DFT results

RuAl (Pm-3m), dissolved Ti, rich limits set by the pure elements or spontaneous vacancies, ignoring other compounds / RPBE on r2SCAN geometries (remark: the same calculation in r2SCAN missed its lab check; this route is in doubt) / equilibrium activation energy of diffusion by Ru vacancies, from its most stable site (Ru-rich): 5.40 eV / equilibrium activation energy of diffusion by Al vacancies, from its most stable site (Ru-rich): 5.39 eV / equilibrium activation energy of diffusion by Ru vacancies, from its most stable site (Al-rich): 2.25 eV / equilibrium activation energy of diffusion by Al vacancies, from its most stable site (Al-rich): 7.31 eV